DFT results

PtNiGeSi [Pm, no. 6] by GGA-PBEsol → atomic volume 14.0 Å3/atom